Q: What does r2SCAN meta-GGA give for AlTaV (Cmcm, #63)?
A: The magnetic moment is 0.00 μ_B/atom.

Task: estimate the r2SCAN+rVV10 result for silver thiophosphate (C2, #5).
Answer: magnetic moment 0.00 μ_B/atom